First-principles data

HISS gives monoclinic SbCl5 (P21/c) (under an applied pressure of 3 GPa) a calculated smallest direct gap of 3.546 eV and a hole mass (harmonic mean over directions) of 2.058 m_e.